Calculated properties

- Rh3TlPbSe2(0001) slab [R-3m, #166]: r²SCAN+rVV10 surface energy σ 0.78 J/m2
- Y3BiTe2 [Immm]: r²SCAN+rVV10 formation energy from the elements -1.43 eV atom⁻¹
- Na2Ga4O7 [P-31m]: TASK calculated direct–fundamental bandgap difference (TASK) 0.03 eV
- TiZn2In [P4/mmm]: r²SCAN+rVV10 volume 16.3 Å^3/atom
- BiInS3 [P21/m], Ta on Bi's site: the study of a defect in HSE06 (in r²SCAN+rVV10's lattice) donor ionisation energy E_C − E_D calculated with HSE06 0.20 eV, HSE06 ionization energy of the deepest defect level, measured from the nearer band edge 0.47 eV
- Sc3Rh4Zn [R-3m], (11-23) surface: r2SCAN meta-GGA electron work function 3.79 eV
- Ti2Ge [I4/mcm, #140]: r²SCAN+rVV10 compression modulus 142 GPa
- La4Ga6O15 [Ima2, #46]: HSE06 hybrid DFT calculated energy gap 4.73 eV
- YNiSi(101) slab [Pnma, #62]: r2SCAN meta-GGA (remark: on (101), next to Y) ΔE‡_diss(H2*, r²SCAN) 0.10 eV, H2 dissociation TS energy (r2SCAN) -0.07 eV
- YZr3Ir2 [Pmc21, #26]: r2SCAN meta-GGA rigidity modulus 33 GPa, Young's modulus E 91 GPa
- Na2PdF5 [C2/c, #15]: HSE06 hybrid DFT calculated minimum direct energy gap 3.28 eV
- AgCd2GaTe2S2 [Cm, #8]: r²SCAN+rVV10 magnetic moment per atom 0.00 μ_B/atom
- Ba6Ni5O15 [R32]: r²SCAN, for its lowest face surface energy γ 0.73 J/m2
- rutile-type WO2: r2SCAN meta-GGA volumetric mass density 10.87 g/cm3, E_compound − E_competing phases 88 meV/atom, N(E_F) 0.26 per eV per atom; vs expt.: WO2 (P21/c): density 10.8 g/cm³
- TbSnGe [Cmcm, #63]: r²SCAN+rVV10 formation energy from the elements -0.74 eV atom⁻¹
- InCl3 [Cmcm]: r2SCAN meta-GGA rigidity modulus 16 GPa, Young's modulus E 41 GPa